DFT results

## AlMe2(OiPr) adsorbed on amorphous SiO2 with 4.1 OH per nm², intact molecule, surface coverage 0.69 nm^-2
r2SCAN+rVV10 results
remark: one small patch, and a learned potential made the glass; the surface is metastable, as it has a lower form; at best metastable, as a reacted form is lower in r2SCAN+rVV10
total Bader charge summed over the adsorbate atoms, net of nuclear charge: 0.05 e
vacuum level shift upon adsorption: -0.70 eV

## HfO2/nitrided SiO2 on Si(001), Si atom (bonded to 2 O at 1.61 to 1.63 Å and 2 Si at 2.33 to 2.34 Å; 0.5 Å into the Si from the Si/SiO2 interface at the channel's upper face) in a stack
PBEsol ΔSCF on HSE06 geometries results
remark: atoms' shifts narrowly missed their lab check; one small model of the interface; the frozen core made Si's shifts 12% too large in test molecules
Si 2p core-electron binding energy shift (ΔCEBE), with the average inside the silicon set to zero: 1.46 eV
initial-state Si 2p core-level shift with respect to the average line position in the Si interior: 0.74 eV
electronic relaxation contribution to the Si 2p BE shift from the average over interior atoms of the silicon layer: 0.72 eV

## NiSi in Pnma, off-center O on Si's site
DFT (r2SCAN) results
remark: not checked against measurements
defect formation energy relative to the lowest-energy O site at the Ni-rich limit where a native defect becomes spontaneous: 0.00 eV
defect formation energy relative to the lowest-energy O site at the Si-rich limit where a native defect becomes spontaneous: 3.86 eV
relative formation energy of O (most stable site = 0) at chemical potentials midway between the two limits: 1.75 eV

## reaction cyclo[CH2CH2CH2CH2CH2]* → cyclo[CH2CH2CH2CH2CH]* + H* on Al-terminated γ-TiAl(110)
RPBE//rev-vdW-DF2 results
transition-state energy relative to the gas-phase reactant: 1.89 eV

## low-density non-crystalline InGaZnO₄ (mass density 5.24 g/cm³), In atom (with a share of the trapped electrons; neighbours O at 2.14, 2.22 and 2.27 Å; nearest metal Zn at 2.80 Å; 3.99 Å from the defect) at interstitial H (charge -1; as a hydroxyl; nearest metals Ga at 2.3 Å, Zn at 2.6 Å, Ga at 2.7 Å, Ga at 3.0 Å and In at 3.6 Å)
DFT (r2SCAN) results
remark: not checked against measurements; a learned potential made the glass; metals trap two of the electrons, and in HSE06 such forms are almost never as stable as charge +1; without the cell's charged background, about 0.2 eV higher per unit of positive charge; with the core hole its sign may differ
In 1s binding energy shift without final-state effects, relative to the In average in the defect-free film: 0.24 eV
initial-state contribution to the In 1s binding energy shift, referenced to the same atom with no defect present: -0.88 eV

## Ni(acac) adsorbed on Al/Ni-terminated NiAl(110) precovered with 12.8 Al per nm², 0.94 nm² cell, acac: acetylacetonate
RPBE//rev-vdW-DF2 results
remark: the same calculation in rev-vdW-DF2 missed its lab check on clean surfaces; an adsorbed state may be short-lived; it binds differently on the clean surface
shift in adsorption energy vs. the clean surface (positive if weaker): -1.26 eV

## the second transition state in the aqueous cleavage of the Ga-O bond of GaF2(H2O)-OGa(OH)2(H2O) (a cluster model of Ga2O3) by H2O2 (keeping its O-O bond), 3 further explicit waters, etchant at 1 mol/L, a path on which the metal first binds the new group; at this point: Ga-O breaks
ωB97M-V/SMD//B3LYP-D4 results
Ga(central)–O(leaving) Wiberg index: 0.06
IAO-derived charge of the gallium center: 1.42 e
IAO charge on the leaving O: -0.85 e

## clean a-Al₂O₃ slab, surface Al atom (bonded to 5 O; 2.4 Å below the adsorbate-free surface's top heavy atom) beside reacted AlMe2Cl (split into C2H6Al (on Al and O) and Cl (on Al)), coverage = 0.90/nm2
r2SCAN ΔSCF on r2SCAN+rVV10 geometries results
remark: its lab check passed, but had no case like this; one small patch, and a learned potential made the glass; other products may be lower
XPS chemical shift of Al 2p3/2 from the substrate component: 0.04 eV
Al 2p3/2 CLS in the initial-state approximation, relative to the substrate peak: -0.07 eV
screening component of the substrate-referenced aluminum 2p3/2 binding-energy shift: 0.11 eV

## isolated system of one neutral cadmium atom and one neutral bismuth atom, spin-polarized (unrestricted), lowest state found
scalar-relativistic r2SCAN results
expectation value of the total spin-squared operator S² at r = 0.9 Å: 0.75
expectation value of the total spin-squared operator S² at r = 1 Å: 0.75
expectation value of the total spin-squared operator S² at r = 1.1 Å: 0.76
expectation value of the total spin-squared operator S² at r = 1.2 Å: 0.76
expectation value of the total spin-squared operator S² at r = 1.3 Å: 0.76
expectation value of the total spin-squared operator S² at r = 1.4 Å: 0.76

## the reaction SiCl2N(C(CH3)(NCH3))(CH3)* → SiClN(C(CH3)(NCH3))(CH3)* + Cl* on Ru/Si-terminated CsCl-type RuSi(110)
harmonic transition-state theory on RPBE//rev-vdW-DF2 results
log10 kf(200 °C) in s⁻¹: -0.3
log10 kf(300 °C) in s⁻¹: 1.8
log10 kf(400 °C) in s⁻¹: 3.3
log10 of the site-normalized backward rate constant in s⁻¹ at unit coverages, 300 °C: 3.1

## rutile SnO₂, Na at the Sn position (Na(Sn)), defects of charge -3 at 1×10²⁰ cm⁻³, no scattering by free electrons or holes, mean over crystal directions
HSE06 (partly with r2SCAN force constants) + T-matrix and Boltzmann transport results
remark: the same calculation in r2SCAN missed its lab check on dopants that give free carriers; the change in the bonds probably reaches beyond the atoms calculated
lattice thermal conductivity κL at 300 K in the mass-only approximation for defect scattering: 41.2 W m⁻¹ K⁻¹

## oxidation of the Ge–H bond in the SiGe cluster model Ge(GeH₃)₂(SiH₃)–H by H₂O₂ in aqueous solution, extra explicit H2O: 3, etchant: 1 mol/L, mechanism: one-step oxidation
r2SCAN-D4/SMD//B3LYP-D4 results
remark: this method missed its lab check
ΔG of the reactant complex vs. separated reactants (25 °C): 26.6 kJ mol⁻¹
activation free energy ΔG‡ with respect to the isolated reactants for Ge–H/O–O cleavage and Ge–O/H–O formation with 4 H transferred at 25 °C: 82.9 kJ mol⁻¹
Gibbs energy ΔG of the post-reactive complex relative to the reactants at infinite separation (25 °C): -329.9 kJ mol⁻¹

## wurtzite GaN co-doped with Sr (8.33% of cation sites) and Si (8.33% of cation sites), fully relaxed, single Ga₄₀Sr₄Si₄N₄₈ SQS
r2SCAN+rVV10 results
ECN(Ga): 3.9
average bond length of Ga: 1.948 Å
ECN(Sr): 4.0
average bond length of Sr: 2.362 Å
ECN(Si): 3.9
average bond length of Si: 1.793 Å

## [Cu(NH₂OH)(H₂O)₃]⁺(aq), roughly seesaw, singlet, ligand bound by 1 amine N, protonated at O on N; ligand, in any protonation state: hydroxylamine
ωB97M-V/SMD//B3LYP-D4 with no outer waters results
partial charge on Cu from IAO population analysis: 0.72 e
IAO charge on the NH₂OH ligand: 0.06 e
average IAO charge per water ligand: 0.07 e
IAO charge on the most positive H: 0.438 e

## Si4O5N2 on Si(001), Si dangling bond (backed by three Si, a model of the Pb1 centre) with added NH2 near the interface, 1.1 Å into the Si from interface 2
DFT (r2SCAN) results
remark: one site in one model; the site was built around H, so may be tight; a lower structure may be missing; not checked against measurements
passivation reaction energy (negative if exothermic) exchanging atoms with N2 molecules and H2 molecules (Fermi level at mid-gap of Si): -1.46 eV
reaction energy for passivation by NH₃ with release of 1/2 H₂ (EF at Si mid-gap, negative = exothermic): -0.47 eV

## ordered Sc₀.₁₂₅Al₀.₈₇₅N in Cm, monoclinic, interstitial Mo (Moᵢ), ordered alloy
DFT (r2SCAN) results
remark: the spin is unsure; a lower state may be missing
unpaired-spin count for q = +5: 1
unpaired-spin count for q = +3: 3
unpaired-spin count for q = +2: 2
unpaired-spin count for q = +1: 1
unpaired-spin count for q = 0: 0.0
local magnetic moment on the Mo atom in charge state +5, within its PAW sphere: 0.67 Bohr magnetons

## gaseous W(O)Me4
PBE0-D3(BJ) results
permanent dipole moment: 2.25 D
energy of the highest occupied molecular orbital: -7.55 eV
theoretical ΔE_HOMO-LUMO: 4.54 eV
E_ZPE: 382.2 kJ mol⁻¹
standard absolute molar entropy, 298 K: 420 J/(mol K)
strongest IR band position (harmonic): 1056 cm⁻¹

## thermal ALD of MoSi2 on Si-terminated tetragonal MoSi2(112) from Mo((CH3)3CN)2(N(CH3)2)2, then SiH3CH3, doses: 10 Pa for 2 s then 100 Pa for 10 s, with 5 s purges
a mean-field microkinetic model on r2SCAN+rVV10//rev-vdW-DF2 (worse than guessing on published processes) results
remark: this model missed its lab check; growth from the precursor alone may be false; the model has no sink for the precursor's carbon, so any that stays limits growth; saturation is unsure, as dense layers rebuild the surface; no growth of MoSi2, with solid Si3N4 favoured; that may be false, as this functional puts deposition too far uphill
net Mo gain per ALD cycle at a substrate temperature of 100 °C: 0.00 atoms/nm²
net Si gain per ALD cycle at a substrate temperature of 100 °C: 0.00 atoms/nm²
net Mo gain per ALD cycle at a substrate temperature of 400 °C: 0.0066 atoms/nm²
net Si gain per ALD cycle at a substrate temperature of 400 °C: 0.013 atoms/nm²

## gaseous NH3, 10 Pa diluted in 100 Pa N₂
unimolecular rate theory on ωB97M(2)//PBE0-D3(BJ) results
remark: the same calculation in ωB97M-V missed its lab check on main-group rates
log10 of an upper bound on the total one-step unimolecular decomposition rate in s⁻¹ at 100 °C: -51.6
log10 of an upper bound on the total one-step unimolecular decomposition rate in s⁻¹ at 200 °C: -38.4
log10 of an upper bound on the total one-step unimolecular decomposition rate in s⁻¹ at 300 °C: -29.8
log10 of an upper bound on the total one-step unimolecular decomposition rate in s⁻¹ at 400 °C: -23.8

## an isolated pair of neutral Zr and Cs atoms, lowest electronic state found, classical scattering by the repulsive part of the potential, by centre-of-mass energy
scalar-relativistic r2SCAN results
remark: not checked against measurements
σMT(E = 100 eV): 5.93 Å²
σMT(E = 300 eV): 3.64 Å²
σMT(E = 1000 eV): 1.94 Å²
σMT(E = 3000 eV): 1.04 Å²

## LaOsGe3 in I4mm, r2SCAN structure
r2SCAN+SOC results
(ρ₀λ)_a, constant mean free path: 27.1 ×10⁻¹⁶ Ω m²
c-axis ρ₀λ figure of merit in the constant-mean-free-path approximation: 13.5 ×10⁻¹⁶ Ω m²
constant-mean-free-path ρλ (harmonic mean over the three principal axes): 20.3 ×10⁻¹⁶ Ω m²

## an isolated pair of neutral S and Pb atoms, lowest electronic state found
scalar-relativistic r2SCAN results
ΔE from the lowest to the next-lowest electronic configuration found at R = 0.3 Å: 0.22 eV
ΔE from the lowest to the next-lowest electronic configuration found at R = 0.35 Å: 0.28 eV
ΔE from the lowest to the next-lowest electronic configuration found at R = 0.4 Å: 0.19 eV
ΔE from the lowest to the next-lowest electronic configuration found at R = 0.45 Å: 0.01 eV
ΔE from the lowest to the next-lowest electronic configuration found at R = 0.5 Å: 0.04 eV
ΔE from the lowest to the next-lowest electronic configuration found at R = 0.6 Å: 0.41 eV

## Σ3(11-1)/(-1-15)[1-10] asymmetric tilt GB in diamond cubic Si
DFT (r2SCAN) results
remark: from thin grains and few k-points, so it can be tenths of an eV off; a lower structure may exist
theoretical Eg: 1.09 eV

## monoclinic HfO₂ in P2₁/c, monoclinic, Os at the Hf position (Os(Hf)), energetically preferred configuration in each charge state
hybrid DFT (HSE06) results
remark: not checked against measurements
relaxation volume of the defect with charge 0: -1.4 Å³